Task: estimate the PBEsol on rescaled r²SCAN geometries result for a free-standing (001) nanofilm (thickness 0.84 nm) of NiSi (Pnma) (12-atomic-layer slab, both surfaces Si-terminated, unrelaxed spacing of 0.59 Å to the subsurface Ni layer, ordered H adlayer (5.9 atoms/nm²) on the top surface, T = 300 K, transport along [010]) (remark: not checked against measurements).
Answer: ratio of electrical conductivity to that of the bulk for a common constant relaxation time 0.612